| Crystal | Case | Theory | Remark | Result |
|---|---|---|---|---|
| a-Si3N4 with an areal density of 4.3 per nm² for NH2 and 4.3 per nm² for NH | reaction [C5HF6O2]* + Ru(tmm)(CO)3 → [C5HF6O2]Ru(tmm)(CO)2* + CO (Ru(tmm)(CO)3 = tricarbonyl(trimethylenemethane)ruthenium) at a full inhibitor layer of hexafluoroacetylacetone (enol) (bound by Hhfac + NH2* → C5HO2F6* + NH3; 1.7 per nm²), 1.16 nm² periodic slab model | optB88-vdW//r2SCAN+rVV10 | not checked against measurements; its edge-sharing tetrahedra may be unusually reactive; one patch of a glass that a learned potential made; the slab has a lower form | ETS relative to the separated reactants 1.36 eV; transition-state energy relative to the adsorbed state 2.05 eV; ΔE_rxn (separated reactants → adsorbed products) 1.10 eV; reaction energy from the separated reactants to the separated products 1.10 eV |
| bare W(110) | reaction Mo(PhEt)2 → C16H19Mo* + H* (by C-H scission; Mo(PhEt)2 = bis(ethylbenzene)molybdenum) at a full inhibitor layer of butanethiol (bound by BuSH → C4H9* + S* + ½ H2; 2.7 per nm²), 1.48 nm² cell | r2SCAN+rVV10 | not checked against measurements; a structure isn't fully relaxed; an unconfirmed saddle; the inhibitors move aside, over an unknown barrier | ETS relative to the separated reactants 0.65 eV; ΔETS, inhibited minus uninhibited surface, each at its best site 4.55 eV |
| a-SiO2 (4.1 OH/nm²) | reaction O-H* + Ru(tmm)(CO)3 → O-Ru(CO)3(tmm·H)* (Ru(tmm)(CO)3 = tricarbonyl(trimethylenemethane)ruthenium) at a full inhibitor layer of acetic acid (bound by AcOH + OH* → C2H3O2* + H2O; 3.4 per nm²), 1.45 nm² periodic slab model | ωB97M-V//r2SCAN+rVV10 | not checked against measurements; an unconfirmed saddle; one patch of a glass that a learned potential made; the slab has a lower form | ETS relative to the separated reactants 1.18 eV; transition-state energy relative to the adsorbed state 1.84 eV; ΔETS, inhibited minus uninhibited surface, each at its best site 1.05 eV |
| bare Ru(0001) | reaction Hf(NMe2)4 → Hf(NMe2)3* + NMe2* (Hf(NMe2)4 = tetrakis(dimethylamido)hafnium) at a full inhibitor layer of benzaldehyde (bound by benzaldehyde → C7H5O* + ½ H2; 2.5 per nm²), 1.57 nm² cell | rev-vdW-DF2//r2SCAN+rVV10 | not checked against measurements; an unconfirmed saddle; the inhibitors move aside, over an unknown barrier | ETS relative to the separated reactants 1.44 eV; transition-state energy relative to the adsorbed state 2.22 eV; ΔETS, inhibited minus uninhibited surface, each at its best site 4.00 eV |
| amorphous HfO2 with 6.7 OH per nm² | reaction Hf(NMe2)4 → HfC8H24N4(H)* (in which the surface's O-H bond parts, with what it took from the surface in brackets; Hf(NMe2)4 = tetrakis(dimethylamido)hafnium) at a full inhibitor layer of ethanethiol (bound by EtSH + OH* → C2H5S* + H2O; 3.3 per nm²), 1.19 nm² cell | rev-vdW-DF2//r2SCAN+rVV10 | not checked against measurements; an unconfirmed saddle; one patch of a glass that a learned potential made | ETS relative to the separated reactants -0.53 eV; transition-state energy relative to the adsorbed state 0.15 eV; ΔETS, inhibited minus uninhibited surface, each at its best site 1.35 eV |
| pristine Mo(110) | reaction Mo(CO)6 → Mo(CO)5* + CO* at a full inhibitor layer of benzotriazole (bound by benzotriazole → C6H5N3*; 2.0 per nm²), 1.54 nm² periodic slab model | r2SCAN+rVV10 | not checked against measurements; a higher saddle may lie on the way; from a constrained structure, not a true saddle; the inhibitors move aside, over an unknown barrier | ETS relative to the separated reactants -1.31 eV; ΔETS, inhibited minus uninhibited surface, each at its best site 4.00 eV |
| a-Al2O3 (7.2 OH/nm²) | reaction Mo(CO)6 → Mo(CO)5* + CO at a full inhibitor layer of benzenethiol (bound by PhSH + OH* → C6H5S* + H2O; 2.7 per nm²), less one molecule per cell,, 1.11 nm² periodic slab model | r2SCAN+rVV10 | not checked against measurements; one patch of a glass that a learned potential made; the slab has a lower form | ETS relative to the separated reactants 0.81 eV; transition-state energy relative to the adsorbed state 1.52 eV; ΔE_rxn (separated reactants → adsorbed products) 0.46 eV; reaction energy from the separated reactants to the separated products 0.54 eV |